gaseous Mo(iPrCp)H2⁺, triplet, rearranged, cation of: dihydrido(isopropylcyclopentadienyl)molybdenum / ωB97M-V//ωB97X-D3(BJ) / S–T gap E<sub>singlet</sub> − E<sub>triplet</sub> (without ZPVE): 0.27 eV / E<sub>el</sub>(quintet) − E<sub>el</sub>(triplet): 0.44 eV
acid hydrolysis of the Si–N bond in the silicon nitride cluster model Si(NHSiH<sub>3</sub>)(OH)<sub>2</sub>-NHSiH<sub>3</sub> by H<sub>3</sub>O⁺ in aqueous solution, 1 M etchant, 3 more waters treated explicitly, associative channel, distinct from the lowest-lying path found / ωB97M-V/C-PCM//B3LYP-D4 (remark: this method missed its lab check; ωB97M-V's Si-N barriers are far below those from measured etch rates) / effective activation Gibbs energy at 25 °C (maximum rise above the lowest preceding minimum, reactants included): 49.1 kJ mol⁻¹
bare Ru(0001), reaction Ru(chd)(CO)3 → Ru(chd)(CO)2* + CO* (Ru(chd)(CO)3 = tricarbonyl(1,3-cyclohexadiene)ruthenium) at a full inhibitor layer of butanethiol (bound by BuSH → C4H9S* + ½ H2; 5.7 per nm²), 1.57 nm² cell, gas at 10 Pa / transition-state theory on r2SCAN+rVV10 (remark: not checked against measurements; a spectator ligand has slipped on or left its metal; from a constrained structure, not a true saddle; the inhibitors move aside, over an unknown barrier; the top may be a constrained point on the way into the layer; with estimated vibrations) / log10(net TOF / s⁻¹) at 150 °C, without competing reactions: -38.0 / log10(net TOF / s⁻¹) at 250 °C, without competing reactions: -31.2 / log10(net TOF / s⁻¹) at 350 °C, without competing reactions: -26.5
gaseous SnBr4, name: tin tetrabromide / r2SCAN-D4//ωB97X-D3(BJ) (remark: not checked against measurements) / VIE: 10.16 eV / adiabatic ionisation energy: 10.07 eV / EA (vertical): 1.69 eV / electron affinity (adiabatic): 2.73 eV / anion vertical detachment energy: 3.46 eV
the sublimation Zn2(C8H18NO)2(Et)2(s) → Zn2(C8H18NO)2(Et)2(g) (C8H18NO has SMILES CC(CC(C)(C)[O-])N(C)C), molecular crystal, space group P-1, 1 formula unit per primitive cell / PBE0-D4//rev-vdW-DF2 (remark: the same calculation in rev-vdW-DF2 missed its lab check on differences between like compounds) / static-lattice sublimation energy: 117.6 kJ mol⁻¹ / enthalpy of sublimation at 298 K: 114.1 kJ mol⁻¹ / change in D4 dispersion energy on sublimation (static, gas minus crystal): 131.1 kJ mol⁻¹
zero-bias MIM junction of FE Hf<sub>0.5</sub>Zr<sub>0.5</sub>O<sub>2</sub>(001) (Pca2_1) with W(110) on both sides, abrupt-interface single-domain slab with 8 cation planes, ordered cation arrangement, film lattice imposed in plane on bcc W, zero of polarization at cubic fluorite, 1/2 O inserted at the top interface per topmost cation, P toward the top electrode / PBEsol on r2SCAN+rVV10 geometries (remark: not checked against measurements) / out-of-plane electric field E<sub>z</sub> inside the film (negative if antiparallel to P): -0.7 MV/cm
OH-terminated amorphous SiO<sub>2</sub> (4.1 OH nm⁻²), C atom (in C4H11O2Si; bonded to 2 H and 2 C) of the adsorbed product of the step O-Si(nPr)(OMe)2* + H2O → O-Si(nPr)(OH)(OMe)* + MeOH (earlier: Si(nPr)(OMe)3 binds at O-H and loses OMe as MeOH), θ = 0.69 nm⁻² / HSE06 ΔSCF on r2SCAN+rVV10 geometries (remark: its lab check passed, but had no case like this; one small patch, and a learned potential made the glass; the surface is metastable, as it has a lower form; the product may have lower forms) / binding energy E<sub>b</sub> of the carbon 1s level with respect to the vacuum level of the surface without adsorbates (calibrated to one measured line): 290.07 eV
Ge(111) with a single hydrogen atom chemisorbed on each first-layer germanium atom, etch step (*Ge)3GeH + H2O(g) + H2O(g) → (*Ge)3Ge(OH) + H2(g) + H2O(g) (H2O replacing H, with a second H2O as the proton's relay), simulation box with 1.25 nm² in-plane area / HSE06-D3(BJ)//r2SCAN+rVV10 with a ωB97M-V cluster correction (remark: not checked against measurements) / ΔE<sub>ads</sub> of the co-adsorbed reactant pair (negative if favorable): -0.47 eV / reaction energy from separated reactants to separated products: 0.06 eV / relative energy of the adsorbed product state (separated reactants = 0): -0.33 eV / ΔE<sub>des</sub> for removal of both gas-phase products: 0.39 eV
In-Ga-Zn oxide (amorphous, 2:1:1 metal atomic ratio), O atom (bonded to 4 In; 2.96 Å from the defect) at interstitial H (charge -1; as a hydroxyl; nearest metals Ga at 2.4 Å, In at 2.7 Å, In at 2.7 Å, In at 2.8 Å and In at 2.8 Å) / LAK on r2SCAN geometries (remark: such values missed their lab check; a learned potential made the glass; metals trap two of the electrons, and in HSE06 such forms are almost never as stable as charge +1) / nuclear quadrupole coupling constant C_Q of ¹⁷O: 1.91 MHz
polar dissociation of an isolated IrCl₃(OH) molecule to IrCl₃⁺ and OH⁻ by electron impact / PBE0-D3(BJ)//ωB97X-D3(BJ) (remark: not checked against measurements; a ground state's spin is unsure) / thermochemical onset at 0 K: 10.33 eV
amorphous Al<sub>2</sub>O<sub>3</sub> surface with an OH density of 7.2 nm⁻², reaction O-H* + Ru(cymene)(chd) → O-Ru(chd)(cymene·H)* (Ru(cymene)(chd) = (1,3-cyclohexadiene)(p-cymene)ruthenium), 1.11 nm² surface unit cell, gas-phase pressure of 10 Pa / transition-state theory on optB88-vdW//r2SCAN+rVV10 (remark: r2SCAN+rVV10 missed its lab check on sticking probabilities; a lower path may exist; an approximate top, which may be no true saddle; crowded by its periodic images; includes a surface proton's move; one patch of a glass that a learned potential made; the slab has a lower form) / log10 of the rate constant from the adsorbed state in s⁻¹ at 250 °C: -5.9
carbon [Fd-3m, cubic], iron interstitial / r2SCAN with HSE06 band edges (remark: a lower state may be missing; less sure for a partly filled d or f shell; a charge may not be stable; an unsure finite-size correction; the host's gap may be too narrow) / (+/2+) CTL above the VBM: 0.26 eV / (+/2+) CTL below the CBM: 5.04 eV